When a neutral Hf monovacancy (V_Hf) (next to 4 S and 2 Se) in a sheet of HfSSe (supercell of 36 atoms) is calculated with PBE, the work function Φ is 6.28 eV.

We ran PBE on monoclinic ordered ZrPtSi₁.₅Ge₀.₅ in Pm, monoclinic and found that its E_form is -0.66 eV/atom.

When a neutral Al monovacancy (V_Al) (next to 8 Al and 4 Ta) in tetragonal Ta₃Al₅ in P4/mmm, tetragonal (supercell of 32 atoms, under tantalum-rich conditions) is calculated with r2SCAN, the defect formation enthalpy ΔHf is 1.08 eV.

When rhombohedral ordered Ga₀.₈Al₀.₂P₀.₄As₀.₆ in R3m, rhombohedral is calculated with optB88-vdW, the harmonic mean of the directional hole effective masses is 0.153 mₑ.

When a (010)-oriented surface of orthorhombic gold sesquioxide (Au₂O₃) in Fdd2, orthorhombic (film thickness 9.7 Å) is calculated with PW91, the E_vac − E_CBM is 6.32 eV.

When the (010) surface of Hf2TiCN2 in Imm2 (9.0 Å film) is calculated with r2SCAN (remark: doubtful: it includes the strain energy of another functional's geometry), the specific surface energy is 1.65 J m-2.

When orthorhombic cobalt tetraboride (CoB₄) in Pnnm, orthorhombic is calculated with SevenNet-0 (machine-learned potential), the VRH shear modulus G is 74.22 GPa and the isotropic Young's modulus in the Voigt–Reuss–Hill (VRH) scheme is 199.1 GPa.

We ran HSE06 on the monoclinic In₃PAsSb(010) surface in Cm, monoclinic (film thickness 6.5 Å) and found that its E_vac − E_VBM is 5.28 eV.